Simulation summary

1. Ba₃PbTa₂O₉ (space group P3̄m1): PBEsol volume 15.7 Å³ per atom
2. Sr2MgWO6 (space group I4/m), +0.8% uniaxial strain along [001]: PBE energy relative to the unstrained cell 0.438 meV/atom, uniaxial stress, positive in tension 1.349 GPa